DFT results

Compound & Symmetry & System & Functional & Remark & Result \\
\hline
Cu₂Al₃ & #164 & point defect Rh_{Cu}, site fraction 1/18 & r2SCAN & - & average DOS within approximately ±0.4 eV of the Fermi level 0.223 states/eV per atom \\
Cu₂O₃ & #65 & point defect Zn_{Cu} (site 2 of 3), site fraction 1/12 & r²SCAN+rVV10 & - & average DOS within approximately ±0.4 eV of the Fermi level 0.402 states/eV per atom; electron spin polarization in an energy window around EF -15.82 %; net spin magnetic moment per cell 6.731 Bohr magnetons; maximum site-projected spin moment 0.650 Bohr magnetons \\
PdAl₂ & #225 & point defect Ti_{Al}, site fraction 1/32 & r2SCAN & doubtful & average DOS within approximately ±0.4 eV of the Fermi level 0.372 states/eV per atom \\
Nb2W2SeTe7 & P3m1 & Bi substituting for Te (site 6 of 7), 1 in 21 & rMS-RPBEl & - & average DOS within approximately ±0.4 eV of the Fermi level 0.511 states/eV per atom \\
MoAl & #227 & - & HLE17 & doubtful: the average over energy may be far from the value at the Fermi level itself, and can even change the other way & average DOS within approximately ±0.4 eV of the Fermi level 0.401 states/eV per atom \\
Ag₃Ga₂Al₆ & #166 & point defect Si_{Al} (next to 9 Al and 3 Ga), site fraction 1/24 & r2SCAN & - & average DOS within approximately ±0.4 eV of the Fermi level 0.323 states/eV per atom \\
Hf₄TaSSe₉ & #1 & neutral point defect Ta_{Hf} (site 3 of 4), periodic cell with 30 atoms & LDA & - & average DOS within approximately ±0.4 eV of the Fermi level 0.268 states/eV per atom \\
Hf2ZrTiN2 & Amm2 & neutral Hf-on-Zr antisite, 24-atom cell & r²SCAN+SOC & - & average DOS within approximately ±0.4 eV of the Fermi level 0.427 states/eV per atom \\
Fe₅Ni₃Ir₃Ga & #5 & - & r2SCAN & - & average DOS within approximately ±0.4 eV of the Fermi level 0.641 states/eV per atom; electron spin polarization in an energy window around EF -54.61 %; maximum site-projected spin moment 3.249 Bohr magnetons \\
ZrCuGe & #129 & point defect Ag_{Cu}, site fraction 1/8 & HSE06 & - & average DOS within approximately ±0.4 eV of the Fermi level 0.314 states/eV per atom \\
ScNi₄Zn & #216 & - & LDA & - & average DOS within approximately ±0.4 eV of the Fermi level 0.778 states/eV per atom \\
SrMg5Zn2 & Immm & neutral Mg vacancy (10-fold site), 24-atom cell & AM05 & - & average DOS within approximately ±0.4 eV of the Fermi level 0.504 states/eV per atom \\